Simulation summary

With r2SCAN+rVV10, we obtain for Pnma Na2S5(110) on Fd-3m ZnRh2O4(110) an interfacial work of separation of 1.79 J m⁻², a minimum distance across the interface d_min of 2.21 Å and an interface dipole of -0.83 eV.
Calculations on a WSe2(0001)/GeSb2Te4(0001) stack with r2SCAN+rVV10 yield an interfacial work of separation of 0.28 J m⁻², a minimum distance across the interface d_min of 3.59 Å and an interface dipole of -0.01 eV.
Calculations on a Ta2O5(100)/AlF3(0001) stack with r2SCAN+rVV10 yield an interfacial work of separation of 1.41 J m⁻², a minimum distance across the interface d_min of 1.76 Å and an interface dipole of -1.94 eV.
Calculations on a Pd(111)/RuAl(111) stack with r2SCAN+rVV10 yield an interfacial work of separation of 4.51 J m⁻², a minimum distance across the interface d_min of 2.32 Å and a contact potential of 0.67 eV.
Calculations on the Ag(001)–PtSi(011) interface with r2SCAN+rVV10 yield an interfacial work of separation of 2.12 J m⁻², a work of adhesion Wad (at most 2γ_metal) of 2.12 J m⁻², a θc of 50 degrees and an interlayer distance at the interface of 1.77 Å.
With r2SCAN+rVV10, we obtain for a DyH2(110)/Ti3InN(110) stack an interfacial work of separation of 2.56 J m⁻², a minimum distance across the interface d_min of 1.85 Å and a contact potential of -1.38 eV.
With r2SCAN+rVV10, we obtain for a Zn2SnO4(001) [spinel (100)]/RuSb2(010) stack an interfacial work of separation of 1.28 J m⁻², a minimum distance across the interface d_min of 1.99 Å and an interface dipole of 0.14 eV.
With r2SCAN+rVV10, we obtain for the Li(110)–WC-terminated W2C(110) interface an interfacial work of separation of 2.69 J m⁻², a work of adhesion Wad (at most 2γ_metal) of 1.10 J m⁻², a θc of 0 degrees and an interlayer distance at the interface of 1.43 Å.